Calculated properties

1. AlCu3 (Pmmn, no. 59), freestanding 1.16 nm thick membrane with (010) surface orientation, made, with a the shorter of a and b, 9 atomic layers, both terminations Al/Cu: r²SCAN relaxed interlayer spacing d_1,2 (layers numbered from the top) 1.153 Å, relaxed interlayer spacing d_2,3 (layers numbered from the top) 1.360 Å, relaxed interlayer spacing d_3,4 (layers numbered from the top) 1.260 Å
2. Nb3Al (Pm-3n), free-standing 1.76 nm thick (100) film, 13 atomic layers, both faces Al/Nb-terminated: r²SCAN (remark: magnetic here, unlike the bulk, perhaps spuriously) relaxed interlayer spacing d_1,2 (layers numbered from the top) 1.059 Å, relaxed interlayer spacing d_2,3 (layers numbered from the top) 1.414 Å, relaxed interlayer spacing d_3,4 (layers numbered from the top) 1.308 Å